First-principles data

Compound, Space group, Case, measured, Theory, Remark, Result
α-Al2O3, R-3c, "As on Al's site, net spin 1 μB at charge -3 and 0 μB at charge -4, in a metastable form at charge -4", -, HISS, one charge is never the lowest (negative U); an unsure charge correction; this method missed its lab check, E(-4/-3) - E_VBM 8.06 eV; E_CBM - E(-4/-3) 1.39 eV
tetragonal ordered In₀.₅Al₀.₅P, P4̄m2, "La-for-Al substitution, growth conditions chosen to minimise the dopant's formation energy, chemical potentials of -2.87 eV (La) and -0.74 eV (Al) referenced to the elements", -, r2SCAN with HSE06 band edges, not converged with the cell's size; not checked against measurements, formation energy in the +2 charge state with the Fermi level at the valence band maximum 2.89 eV; formation energy in the +1 charge state with the Fermi level at the valence band maximum 2.20 eV; formation energy in the 0 charge state with the Fermi level at the valence band maximum 2.09 eV; defect formation enthalpy with the Fermi energy at midgap 2.09 eV
"ZrO₂ (polar orthorhombic, No. 29) doped with Sr and Mo on 6.25% and 6.25% of the cation sites respectively", -, "at zero stress, one Zr₂₈Sr₂Mo₂O₆₄ SQS realization, spatially uniform switching, roles of polar and spacer layers exchanged", -, HSE06 on r2SCAN+rVV10 geometries, not checked against measurements, polarization reversal barrier 8.8 meV per formula unit
CaF2, Fm-3m, Nb on Ca's site, -, HSE06 hybrid DFT, less sure for a partly filled d or f shell; the host's gap may be too narrow, E(-1/0) - E_VBM 9.16 eV; E_CBM - E(-1/0) 0.28 eV
cubic gallium(III) arsenide, -, Sn-for-As substitution, "GaAs (F-43m): defect level below the conduction band = 0.006 eV (for Sn, shallow donor), defect level below the conduction band = 0.006 eV (for Sn, simple donor), defect level above the valence band = 167 meV (for Sn, acceptor, As site); GaAs (zincblende, F-43m): defect level above the valence band = 167 meV (for Sn, acceptor)", DD-RSH-CAM, "spin-orbit coupling matters here, and is left out; a charge may not be stable; this method missed its lab check", E(0/+1) - E_VBM 0.32 eV; E_CBM - E(0/+1) 1.25 eV; E(-1/0) - E_VBM 0.40 eV; E_CBM - E(-1/0) 1.18 eV
MoO₂I₂* → MoOI₂* + O* on Mo(321) already carrying 5.4 × 10¹⁴ I adatoms/cm², -, supercell area of 1.11 nm², -, harmonic transition-state theory on rev-vdW-DF2, "this method missed its lab check on clean surfaces' barriers; the barrier may be far too high, as the path may not begin at the reactant's lowest pose; may be too fast, as any rise to the separated fragments isn't counted", "log10 of the reactive sticking probability at 300 °C, assuming no blocking by the layer 0.0"
bare GaN(10-10), -, "F atom (bonded to C; F-C 1.37 Å; one of 4 alike) of intact adsorbed hexafluorobutadiene, coverage 1.01 per nm²", -, r2SCAN on r2SCAN+rVV10 geometries, -, Q_Bader of F (ground state) -0.67 e; q_Bader(F) with the core hole (hole charge included) 0.04 e; Bader electrons gained by the adsorbate upon core-hole creation (overestimates the charge transfer) 0.36; range of initial-state F 1s core-level shifts among like atoms (max − min) 0.18 eV
non-crystalline InGaZnO₄, -, "reaction Zn-O + HBr → Zn-Br + H-O of one molecule with one Zn-O bond, at a representative 2.01 Å Zn–O bond, attacked Zn coordinated by 4 O, leaving O by 2 Zn and 2 In at 107°, 118° and 127° to the bond", -, rev-vdW-DF2 on r2SCAN+rVV10 geometries, the same calculation in r2SCAN+rVV10 missed its lab check on reaction energies; a learned potential made the glass; other bonds change too; the search is unsure in glasses with a metal; the molecule falls apart with no barrier, overall reaction energy from the free gas molecule and guest-free glass to the product (negative if downhill) 1.42 eV
"a-Si:H (10% H, H₁₂Si₁₀₈ cell)", -, "one Kr atom, at one cell's bottleneck, in a ring of 11 Si atoms, centred 1.74 Å from the nearest atom of the undisturbed glass, closest contact Kr to H 2.46 Å", -, r2SCAN+rVV10, not checked against measurements; a learned potential made the glass; bonds of the glass change, "energy barrier for permeation from the gas phase to the highest saddle point on the most favourable path through the glass 4.90 eV; diffusion activation energy E_D (maximum along the most favourable pathway through the glass, measured from the most stable site) 5.14 eV; ZPE correction to the activation energy of permeation 0.02 eV"
amorphous phase of In-Ga-Zn-O with 1:2:1 cation stoichiometry, -, "Zn atom (bonded to 4 O; 2.79 Å from the defect) at an O vacancy (charge 0; the missing O was bonded to 1 In and 2 Ga; nearest metals Ga at 1.6 Å, In at 1.9 Å, Ga at 2.4 Å, Zn at 2.8 Å and In at 3.6 Å)", -, r2SCAN meta-GGA, not checked against measurements; a learned potential made the glass; with the core hole its sign may differ, initial-state contribution to the Zn 1s binding energy shift from the average over Zn atoms in the defect-free film -0.06 eV; initial-state ΔBE(Zn 1s) vs. the same atom without the defect 0.15 eV
amorphous In-Zn oxide (In:Zn = 1:5), -, "Zn atom (bonded to 4 O; 3.50 Å from the defect) at an O vacancy holding one H (charge -1; as H on metal; the missing O was bonded to 4 Zn; nearest metals Zn at 1.7 Å, Zn at 1.8 Å, Zn at 1.9 Å, Zn at 2.1 Å and Zn at 3.2 Å)", -, r2SCAN meta-GGA, "not checked against measurements; a learned potential made the glass; it may ionize in a larger cell; metals trap two of the electrons, and in HSE06 such forms are almost never as stable as charge +1; without the cell's charged background, about 0.2 eV higher per unit of positive charge; with the core hole its sign may differ", initial-state contribution to the Zn 1s binding energy shift from the average over Zn atoms in the defect-free film -0.14 eV; initial-state ΔBE(Zn 1s) vs. the same atom without the defect -0.01 eV
"Al,Ta co-doped antipolar orthorhombic Pbca HfO₂ with 6.25% Al and 6.25% Ta on the cation sites", -, "ε_xx = ε_yy = -2% referred to the polar phase's (001) plane, this phase's own lowest-energy orientation, one SQS realization, Hf₂₈Al₂Ta₂O₆₄", -, GGA-PBEsol, not checked against measurements, "shortest pseudocubic lattice parameter 4.881 Å; intermediate axis length of the pseudocubic unit cell 5.125 Å; max(a_pc, b_pc, c_pc) 5.189 Å"
reaction of Si(NH₂)(OH)₂-NH₂ (Si3N4 cluster model) with two HF in water to break the Si–N bond, -, associative route in 1 M pre-associated etchant with 3 extra explicit solvent waters, -, PBE0-D3(BJ)/SMD//B3LYP-D4, this method missed its lab check, "relative Gibbs energy of intermediate 3 (adduct, 25 °C, separated reactants = 0) -105.1 kJ mol⁻¹; ΔG(TS4) vs. separated reactants (Si–N cleavage, 25 °C) -64.0 kJ mol⁻¹; ΔG(separated reactants → product complex) at 25 °C -118.9 kJ mol⁻¹"
gaseous Al(SiCl3)Cl2, -, name: dichloro(trichlorosilyl)aluminium, -, binary-encounter-Bethe (BEB) theory on G0W0 levels//ωB97X-D3(BJ), not checked against measurements, electron-impact ionisation rate coefficient for Maxwellian electrons at kT = 2 eV 3.5e-16 m³/s; electron-impact ionisation rate coefficient for Maxwellian electrons at kT = 3 eV 3.7e-15 m³/s; electron-impact ionisation rate coefficient for Maxwellian electrons at kT = 5 eV 2.8e-14 m³/s; electron-impact ionisation rate coefficient for Maxwellian electrons at kT = 10 eV 1.5e-13 m³/s
bilayer of GaSe-type GaInS2 (S-Ga-In-S from the bottom) on SnS2 sliding from AbC AccA to AbC BaaB stacking, -, "stacking listed bottom to top, anions in uppercase, layers strained to a common in-plane lattice constant", -, optB86b-vdW, not checked against measurements, lattice constant a 3.696 Å; change in the electrostatic potential step (top vacuum minus bottom vacuum) -63.0 mV; half the magnitude of the change in 2D out-of-plane polarization on switching 0.279 pC/m; max. interlayer shear stress leaving AbC AccA stacking 334 MPa
BN, F-43m, "vanadium (V, which isn't a vacancy) on B's site, net spin 1 μB at charge +1 and 2 μB at charge 0", -, HISS, such values missed their lab check, "free-to-bound emission linewidth at 0 K (electron capture in charge state +1) 0.64 eV; PL FWHM (0 K, hole capture, initial charge 0) 0.61 eV"
fourth transition state in the aqueous cleavage of the Ge-O bond of Ge(OH)F2-OSiH3 (a cluster model of SiGe's oxide) by H3PO4, -, "3 further explicit waters, etchant at 1 mol/L, associative path; at this point: H transfer", -, ωB97M-V/SMD//B3LYP-D4, -, Ge(central)–O(leaving) Wiberg index 0.35; IAO charge on the central Ge atom 1.77 e; partial charge on the leaving oxygen from intrinsic atomic orbital analysis -0.82 e
hexagonal La2O3, P-3m1, "C on La's site, net spin 1 μB at charge -4 and 0 μB at charge -5", -, DD-r2SCAN, the same atoms are lower as another defect; an unsure charge correction, E(-5/-4) - E_VBM 4.92 eV; E_CBM - E(-5/-4) 1.11 eV
orthorhombic nickel monosilicide, Pnma, "interstitial H paired with Pt substituting for Ni, MnP prototype, 96-site supercell, pair distance 2.16 Å, no common host neighbour, H coordinated by 2 Ni", -, r2SCAN meta-GGA, not checked against measurements, pair binding energy (positive when binding is favorable) -0.171 eV
amorphous In-Ga-Zn oxide (In:Ga:Zn = 1:1:4), -, "Zn atom (bonded to 4 O at 1.90 to 2.09 Å), defect-free, quenched sample 6", -, r2SCAN meta-GGA, such values missed their lab check; a learned potential made the glass, ⁶⁷Zn C_Q 40.8 MHz; η (EFG) 0.11
2H-molybdenum(IV) sulfide, P6₃/mmc, "C-for-S substitution complexed with a Re-for-Mo substitution, 2H stacking, cell parameters taken from experiment, defect charge +1", -, r2SCAN meta-GGA, "such values missed their lab check, which had only other elements", "initial-state chemical shift of the sulfur 2p binding energy for one atom 2.3 Å from the centre of the defect, referenced to the perfect lattice 0.69 eV; initial-state contribution to the Mo 3d XPS binding-energy shift from the pristine crystal, averaged over 2 atoms 2.4 Å from the defect centre 0.29 eV; initial-state contribution to the S 2p XPS binding-energy shift from the pristine crystal, averaged over 2 atoms 2.6 Å from the defect centre 0.60 eV; initial-state contribution to the S 2p XPS binding-energy shift from the pristine crystal, averaged over 2 atoms 3.1 Å from the defect centre 0.59 eV; initial-state contribution to the Mo 3d XPS binding-energy shift from the pristine crystal, averaged over 2 atoms 3.3 Å from the defect centre 0.40 eV; initial-state chemical shift of the sulfur 2p binding energy for one atom 3.5 Å from the centre of the defect, referenced to the perfect lattice 0.34 eV"
amorphous phase of In-Ga-Zn-O with 2:3:1 cation stoichiometry, -, "Ga atom (neighbours O at 1.84, 1.88 and 1.88 Å; H at 1.54 Å; nearest metal Ga at 2.96 Å; 1.54 Å from the defect) at an O vacancy holding one H (charge -1; as H on metal; the missing O was bonded to 1 In and 2 Ga; nearest metals Ga at 1.7 Å, In at 1.8 Å, Ga at 2.1 Å, Ga at 3.0 Å and Ga at 3.5 Å)", -, LAK ΔSCF on r2SCAN geometries, "not checked against measurements; a learned potential made the glass; the structure isn't a minimum in HSE06; metals trap two of the electrons, and in HSE06 such forms are almost never as stable as charge +1; includes a lasting rearrangement of the glass; without the cell's charged background, about 0.2 eV higher per unit of positive charge", Ga 2p XPS binding energy shift vs. the mean over Ga atoms in the defect-free film 0.16 eV
isolated W adatom on Cu(110) under 3% biaxial compressive strain, -, -, -, r2SCAN+rVV10, "the adatom is metastable, as it's lower once it enters or rearranges the surface; the adatom is partly embedded, or the surface buckles under it", ΔE_ex (exchange with a surface atom) -0.229 eV
diamond (carbon), -, "Co on a lattice site, defect charge -2, electron spin 3/2, local symmetry close to T_d", -, HSE06 hybrid DFT, -, combined contribution of all carbon atoms to the net spin magnetisation 0.97 electrons; combined contribution of all cobalt atoms to the net spin magnetisation 2.02 electrons